Calculated properties

| Crystal | Symmetry | Theory | Volume per atom [A^3/atom] |
|---|---|---|---|
| YZrMn$_{4}$Ge$_{4}$ | P4/mmm | DFT (r2SCAN) | 17.2 |